1. Hf5Zr2N2 [C2/m, no. 12], O incorporated on the N sublattice (O_{N}), 1 out of 8: DFT-r2SCAN ΔE_sub -1.71 eV
2. BaMgB2O5 [C2, no. 5], La incorporated on the Ba sublattice (La_{Ba}), 1 out of 6: DFT-PBEsol ΔE_sub 1.39 eV
3. RuIrCu2Al8 [P422], Zn substituting for Cu (next to 8 Al and 2 Ru), 1 in 8: DFT-HSE06 ΔE_sub 0.54 eV
4. V6RhCo [Pm-3], Ir substituting for Co, 1 in 4: r2SCAN+rVV10 ΔE_sub -1.58 eV
5. Pt4S2Se3Te3, Br incorporated on the Te sublattice (Br_{Te}) (site 1 of 3) in a sheet, 1 out of 6: rev-vdW-DF2 ΔE_sub -0.11 eV
6. Mo5Si3 [C2/c], Ga substituting for Si (next to 8 Mo and 2 Si), 1 in 12: DFT-PBEsol ΔE_sub 0.83 eV
7. thortveitite-type Sc2Si2O7, Pb incorporated on the Si sublattice (Pb_{Si}), 1 out of 6: DFT-r2SCAN ΔE_sub 7.61 eV
8. CaIn5O8 [F-43m, no. 216], Zn incorporated on the In sublattice (Zn_{In}) (4-fold site), 1 out of 20: TM (remark: doubtful: it includes the strain energy of another functional's geometry) ΔE_sub -0.34 eV
9. Pd3Au2AgSn6 [C2/m, no. 12], Cd incorporated on the Sn sublattice (Cd_{Sn}) (next to 2 Ag, 1 Au and 3 Pd), 1 out of 18: DFT-PBEsol ΔE_sub 0.40 eV
10. Zr8Al4CN3 [P-3m1, no. 164], P incorporated on the N sublattice (P_{N}) (site 2 of 2), 1 out of 9: DFT-r2SCAN ΔE_sub 2.07 eV
11. B1 TiC, Ag incorporated on the Ti sublattice (Ag_{Ti}), 1 out of 16: DFT-r2SCAN ΔE_sub 7.53 eV
12. In3SbS6 [P21/m, no. 11], Si incorporated on the Sb sublattice (Si_{Sb}), 1 out of 4: DFT-HSE06 (remark: doubtful: it includes the strain energy of another functional's geometry) ΔE_sub 0.45 eV
13. MnNi6Sb [P-6m2, no. 187], Pd incorporated on the Ni sublattice (Pd_{Ni}) (site 2 of 2), 1 out of 18: DFT-HSE06 (remark: not the ground state; doubtful: it includes the strain energy of another functional's geometry) ΔE_sub -0.40 eV
14. Pb6STe5 [P-1, no. 2], Na incorporated on the Pb sublattice (Na_{Pb}) (next to 1 S and 5 Te), 1 out of 12: DFT-HSE06 (remark: doubtful: it includes the strain energy of another functional's geometry) ΔE_sub -0.35 eV
15. InGa4AlSb6 [P2, no. 3], Te incorporated on the Sb sublattice (Te_{Sb}) (next to 1 Al, 2 Ga and 1 In), 1 out of 24: DFT-r2SCAN (remark: doubtful) ΔE_sub 0.15 eV
16. Mn5O8 [R-3m, no. 166], Cl incorporated on the O sublattice (Cl_{O}) (3-fold site), 1 out of 16: MS-PBEl (remark: doubtful: it includes the strain energy of another functional's geometry) ΔE_sub 2.26 eV
17. Y3Sc2InN6 [Cm, no. 8], O incorporated on the N sublattice (O_{N}) (next to 2 In, 3 Sc and 1 Y), 1 out of 12: DFT-HSE06 ΔE_sub -2.62 eV
18. zircon-type YVO4, Ni incorporated on the vanadium sublattice (Ni_{V}), 1 out of 8: BEEF-vdW (remark: doubtful: it includes the strain energy of another functional's geometry) ΔE_sub 9.23 eV
19. LaRu2Ga2 [I4/mmm, no. 139], Au incorporated on the Ru sublattice (Au_{Ru}), 1 out of 10: r2SCAN+D3(BJ)-ATM ΔE_sub -1.11 eV
20. La2Ni4AuSb3 [P-4m2, no. 115], Cd incorporated on the Au sublattice (Cd_{Au}), 1 out of 4: PET-OMAD-S (machine-learned potential) ΔE_sub 0.21 eV
21. D024 TiPt3 [P63/mmc, no. 194], Cu incorporated on the Pt sublattice (Cu_{Pt}) (site 2 of 2), 1 out of 24: SevenNet-l3i5 (machine-learned potential) ΔE_sub 0.75 eV
22. HfGeSiN4 [Cm, no. 8], Ta incorporated on the Hf sublattice (Ta_{Hf}) (6-fold site), 1 out of 4: rev-vdW-DF2 (remark: doubtful: it includes the strain energy of another functional's geometry) ΔE_sub 1.60 eV
23. Ti4Ni4Ge3Si5 [Pm, no. 6], Co incorporated on the Ni sublattice (Co_{Ni}) (site 1 of 4), 1 out of 8: DFT-HSE06 ΔE_sub 0.68 eV
24. MgScNiCu [F-43m, no. 216], Hf incorporated on the Sc sublattice (Hf_{Sc}), 1 out of 8: DFT (LDA) (remark: doubtful: it includes the strain energy of another functional's geometry) ΔE_sub -0.07 eV